Computed values

compound	system	functional	remark	⁶⁹Ga isotropic hyperfine coupling [MHz]	b(⁶⁹Ga) (axial hf term, A∥ = a + 2b) [MHz]
hexagonal GaN	P-Mn pair (P_N–Mn_Ga), charge +2, spin 1, about C3v symmetry, nucleus: Ga with 4 N at 1.91 to 2.02 Å, 2.96 Å from the atom with the most spin, mean of 3 alike	DD-PBE0 on HSE06 geometries	the isotropic part lacks core polarization	29.5	2.71